According to r2SCAN meta-GGA, GaIr4La2Si3 (#115) has a volume-normalized absorption cross section of a small nanosphere in water (400–700 nm) of 16 μm²/μm³ and a volume-normalized absorption cross section of a small nanosphere in water (700–1350 nm) of 5.5 μm²/μm³.
According to r2SCAN meta-GGA, Mo2W3V (#65) has a volume-normalized absorption cross section of a small nanosphere in water (400–700 nm) of 11 μm²/μm³ and a volume-normalized absorption cross section of a small nanosphere in water (700–1350 nm) of 4.1 μm²/μm³.
According to r2SCAN meta-GGA, NiFeV2 (#123) has a volume-normalized absorption cross section of a small nanosphere in water (400–700 nm) of 12 μm²/μm³ and a volume-normalized absorption cross section of a small nanosphere in water (700–1350 nm) of 5.1 μm²/μm³.
At the r²SCAN+rVV10 level, Ag2TlAsSe4 (#23) shows a volume-normalized absorption cross section of a small nanosphere in water (400–700 nm) of 7.1 μm²/μm³ and a volume-normalized absorption cross section of a small nanosphere in water (700–1350 nm) of 1.4 μm²/μm³.
At the r2SCAN meta-GGA level, Ca2In6Ga (Cmmm) shows a volume-normalized absorption cross section of a small nanosphere in water (400–700 nm) of 12 μm²/μm³ and a volume-normalized absorption cross section of a small nanosphere in water (700–1350 nm) of 2.8 μm²/μm³.
At the r2SCAN meta-GGA level, AuRh3Zr4 (#44) shows a volume-normalized absorption cross section of a small nanosphere in water (400–700 nm) of 13 μm²/μm³ and a volume-normalized absorption cross section of a small nanosphere in water (700–1350 nm) of 5.1 μm²/μm³.
At the r2SCAN meta-GGA level, Os2ErSi2 (#139) shows a volume-normalized absorption cross section of a small nanosphere in water (400–700 nm) of 19 μm²/μm³ and a volume-normalized absorption cross section of a small nanosphere in water (700–1350 nm) of 8.1 μm²/μm³.
At the r2SCAN meta-GGA level, Al3Au4CuSr2 (#115) shows a volume-normalized absorption cross section of a small nanosphere in water (400–700 nm) of 26 μm²/μm³ and a volume-normalized absorption cross section of a small nanosphere in water (700–1350 nm) of 3.9 μm²/μm³.
At the r²SCAN+rVV10 level, MnPdTe2 (R3m) shows a volume-normalized absorption cross section of a small nanosphere in water (400–700 nm) of 25 μm²/μm³ and a volume-normalized absorption cross section of a small nanosphere in water (700–1350 nm) of 11 μm²/μm³.
According to r2SCAN meta-GGA, L21 AlNi2Sc has a volume-normalized absorption cross section of a small nanosphere in water (400–700 nm) of 20 μm²/μm³ and a volume-normalized absorption cross section of a small nanosphere in water (700–1350 nm) of 7.7 μm²/μm³.
According to r2SCAN meta-GGA, Zn3Mg5 (#12) has a volume-normalized absorption cross section of a small nanosphere in water (400–700 nm) of 5.1 μm²/μm³ and a volume-normalized absorption cross section of a small nanosphere in water (700–1350 nm) of 1.2 μm²/μm³.
According to r2SCAN meta-GGA, IrCrTi2 (#123) has a volume-normalized absorption cross section of a small nanosphere in water (400–700 nm) of 9.0 μm²/μm³ and a volume-normalized absorption cross section of a small nanosphere in water (700–1350 nm) of 3.4 μm²/μm³.